[r²SCAN] Fe3Ni (P4/mmm): r2SCAN saturation magnetization μ_0M_s = 2.35 T, self-consistent anisotropy field Ba at the r2SCAN level = -0.4 T, upper bound on (BH)_max from self-consistent r2SCAN = 0 kJ/m³, κ (magnetic hardness, r2SCAN, self-consistent) = 0.00